DFT results

Task: estimate the PBE+D3(BJ) result for SeS₃ in Cmc2₁.
Answer: average distance from S to the nearest atom 2.122 angstrom